[CCSD(T)//ωB97X-D3(BJ)] e + AlH₂(NiPr₂) → NiPr₂ + AlH₂+ + 2e (dissociative ionization, gas phase) (remark: not checked against measurements): thermochemical reaction threshold ΔE(0 K) = 11.14 eV
[r²SCAN-D4//ωB97X-D3(BJ)] the gas-phase dissociative ionization e⁻ + V(NtBu)H3 → V(NtBu)H2 + H⁺ + 2 e⁻ (remark: not checked against measurements): thermochemical reaction threshold ΔE(0 K) = 16.02 eV